{"formula": "HNMe2 adsorbed on amorphous SiO2 with 4.1 Si-CH3 per nm²", "case": "coverage 0.69 per nm², intact", "xc": "rev-vdW-DF2//r²SCAN+rVV10", "remark": "not checked against measurements; one small patch, and a learned potential made the glass", "E_ads (negative for stable adsorption) [eV]": -0.48}